{"formula": "amorphous In-Ga-Zn-O (In:Ga:Zn = 3:2:1)", "case": "In atom (bonded to 4 O at 2.04 to 2.12 Å), defect-free, quenched sample 5", "xc": "LAK on r2SCAN geometries", "remark": "such values missed their lab check, which had only other elements; a learned potential made the glass", "¹¹⁵In quadrupolar coupling constant C_Q [MHz]": -238}